Ba2O9Ta5 [P4/mmm] by DFT (r2SCAN) → interband ε2 (3 eV) 5.0, interband ε2 (5 eV) 2.8
GeOSe [Cc] by r2SCAN + SOC → r2SCAN gap with the coupling 2.15 eV
CuLa2Pt4Sn3 [P-4m2] by DFT (r2SCAN) → colour CIELAB (L*) 76, colour CIELAB (a*) -3, colour CIELAB (b*) 8, colour CIELAB (C*) 8
AsMnNi5 [P4/mmm] by DFT (r2SCAN) → states at the Fermi level 0.67 per eV per atom